| Compound | Symmetry | System | Method | Remark | Result |
|---|---|---|---|---|---|
| Hf1 Ni1 Si2 | Pmm2 | - | GGA-PBE | doubtful: it includes the strain energy of another functional's geometry | ΔH$_{f}$ -0.41 eV per atom |
| Ag2 Ru1 | Fm-3m | constrained to the RuCu$_{2}$ lattice | GGA-PBE | - | D(E$_{F}$) 0.403 states/eV per atom; degree of spin polarisation around E$_{F}$ -43.64 %; largest atomic spin magnetic moment 1.468 Bohr magnetons |